Computed values

When an interstitial fluorine atom paired with a calcium substitutional on gallium (F(i)–Ca(Ga)) in hexagonal gallium mononitride (charge -2, Cs symmetry, local vibrational mode: the 5th highest of 8 found about its light atoms, mostly of atoms other than the defect's F, in a phonon gap) is calculated with r2SCAN (remark: further local modes may be missing), the modal KE fraction (N neighbour, 2.40 Å from defect F) is 0.36, the normalised kinetic energy distribution (KED) weight of the N atom contributing more to the mode out of 2 nearby is 0.15, the mode kinetic energy fraction on the smaller contributor of 2 nearby N atoms is 0.14, the fraction of the mode's kinetic energy localized on the defect's F atom is 0.08 and the kinetic energy distribution (KED) fraction for one calcium atom 2.07 Å from the defect's fluorine is 0.07.